Calculated properties

α-GeSe (space group Pnma), sheet, 3 layers / r²SCAN+rVV10 / mean electron effective mass: 0.17 electron masses
Fe3CoPt5Ni3 (space group P2/m, monoclinic), Al substitutional on Fe (Al_Fe) (next to 2 Co, 4 Ni and 6 Pt), with 8.33% aluminum / GGA-PBE / density of states within about 0.4 eV of the Fermi level: 0.822 states/eV per atom / spin polarisation near the Fermi level: -43.93 % / net spin moment of the cell: 56.76 μB / largest spin moment on one atom: 3.170 μB
TiW4 (space group C2/m), (001) surface, 8.2 Å film / GGA-PBEsol / work function: 4.18 eV
ordered Hf0.75Zr0.25O2 (space group P1, triclinic) / revPBE (remark: doubtful: it includes the strain energy of another functional's geometry) / formation energy: -3.50 eV per atom
sodium zinc antimonide, (100) film, approximately 9 Å thick, with Sn on the outermost Zn sites / HSEsol / ionization potential: 4.06 eV
titanium monoaluminide (space group P-3m1, trigonal), vanadium substitutional on Ti, 1 out of 18 / r²SCAN / density of states within about 0.4 eV of the Fermi level: 0.758 states/eV per atom
3R-MoSSe (space group R3m, rhombohedral), sheet, 2 layers thick / PET-OMAD-S+D3(BJ) (machine-learned potential) / cleavage energy: 0.93 J/m²
Nb6AsP5 (space group Imm2, orthorhombic) / GGA-PBEsol / formation energy: -1.04 eV per atom